Computed values

ε-TaN (No. 189) (-1.6% biaxial strain in the (0001) plane) was studied in PBEsol, where its density of states within about 0.2 eV of the Fermi level equals 0.095 states/eV per atom, its energy relative to the unstrained cell equals 13.06 meV/atom and its mean in-plane stress, positive in tension equals -11.86 GPa. tetragonal ScAlN₂ (No. 123) (+2.4% biaxial strain in the (001) plane) was studied in SCAN, where its volume equals 10 Å³ per atom.